First-principles data

Within r2SCAN+SOC, AlTiPt6 in P4/mmm is found to have a formation enthalpy of -0.82 eV per atom.
Within MACE-MPA-0 (machine-learned potential), Cu2Au3La in #191 is found to have a formation enthalpy of -0.37 eV per atom.